Simulation summary

Task: estimate the N12 result for the NiAuSn3 (110) surface (No. 14) (9.2 Å film) (remark: doubtful: it includes the strain energy of another functional's geometry).
Answer: surface energy 0.56 J m-2

Task: estimate the HSE06 hybrid DFT result for the BaCo2Si2 (101) surface (No. 139) (11.1 Å film) (remark: doubtful: it includes the strain energy of another functional's geometry).
Answer: surface energy 1.51 J m-2

Task: estimate the r2SCAN meta-GGA result for the Ti3Ru (010) surface (No. 71) (13.3 Å film).
Answer: surface energy 2.21 J m-2

Task: estimate the HSE06 hybrid DFT result for the (0001) surface of Mg3V2O8 (R-3m) (9.1 Å film).
Answer: surface energy 1.63 J m-2

Task: estimate the r2SCAN+SOC result for the Zr4AlC2Sb (11-20) surface (No. 187) (8.3 Å film) (remark: doubtful: it includes the strain energy of another functional's geometry).
Answer: surface energy 1.76 J m-2

Q: What does MS0 give for the (11-20) surface of CsRbAuCl (R3m) (14.4 Å film) (remark: doubtful: it includes the strain energy of another functional's geometry)?
A: The surface energy is 0.19 J m-2.

Task: estimate the HSEsol result for the Rh2AgGa2 (100) surface (No. 127) (7.1 Å film) (remark: doubtful: it includes the strain energy of another functional's geometry).
Answer: surface energy 1.96 J m-2

Q: What does MACE-MPA-0 (machine-learned potential) give for the SnTaO3 (100) surface (No. 5) (5.2 Å film)?
A: The surface energy is 0.52 J m-2.

Q: What does MACE-MPA-0 (machine-learned potential) give for the MgSnBi2 (110) surface (No. 122) (7.1 Å film)?
A: The surface energy is 0.24 J m-2.

Q: What does DFT (PBEsol) give for the NbVCo2 (110) surface (No. 123) (3.9 Å film)?
A: The surface energy is 2.51 J m-2.

Task: estimate the WC result for the Sc2InN3 (100) surface (No. 129) (9.6 Å film) (remark: doubtful: it includes the strain energy of another functional's geometry).
Answer: surface energy 2.34 J m-2

Task: estimate the rMS-RPBEl result for the AuCu2Zn (100) surface (No. 139) (7.5 Å film) (remark: doubtful: it includes the strain energy of another functional's geometry).
Answer: surface energy 1.26 J m-2

Task: estimate the SevenNet-0 (machine-learned potential) result for the ThCrS3 (001) surface (No. 62) (8.8 Å film) (remark: not the ground state).
Answer: surface energy 0.57 J m-2

Q: What does HSE06 hybrid DFT give for the W5RuIr4 (101) surface (No. 123) (10.9 Å film) (remark: doubtful: it includes the strain energy of another functional's geometry)?
A: The surface energy is 3.65 J m-2.

Q: What does DFT-LDA give for the (100) surface of TlCuF3 (I4/mcm) (11.9 Å film) (remark: doubtful: it includes the strain energy of another functional's geometry)?
A: The surface energy is 0.44 J m-2.

Task: estimate the SOGGA result for the Fe5B2 (100) surface (No. 65) (7.2 Å film) (remark: doubtful: it includes the strain energy of another functional's geometry).
Answer: surface energy 3.38 J m-2

Task: estimate the PET-OMAD-S (machine-learned potential) result for the PtAg (10-11) surface (No. 166) (9.6 Å film).
Answer: surface energy 1.38 J m-2

Q: What does DFT (PBEsol) give for the RuIrO4 (110) surface (No. 109) (4.5 Å film)?
A: The surface energy is 1.95 J m-2.

Task: estimate the SevenNet-0 (machine-learned potential) result for the V-phase Sc2AlSi2 (100) surface (19.6 Å film).
Answer: surface energy 1.35 J m-2

Q: What does PET-OMAD-S (machine-learned potential) give for the Ba5AgZn4 (110) surface (No. 123) (5.7 Å film)?
A: The surface energy is 0.32 J m-2.

Task: estimate the EAM (force field) result for the Pt5NiCu6 (001) surface (No. 71) (11.4 Å film).
Answer: surface energy 2.53 J m-2

Q: What does r2SCAN+rVV10 give for the NiAgZn4 (100) surface (No. 12) (8.6 Å film)?
A: The surface energy is 1.26 J m-2.

Task: estimate the r2SCAN meta-GGA result for the SnGe4S2Se3 (11-20) surface (No. 160) (3.9 Å film) (remark: doubtful: it includes the strain energy of another functional's geometry).
Answer: surface energy 0.10 J m-2

Task: estimate the SevenNet-0 (machine-learned potential) result for the (11-20) surface of CsRbY2Se4 (P-6m2) (6.3 Å film).
Answer: surface energy 0.49 J m-2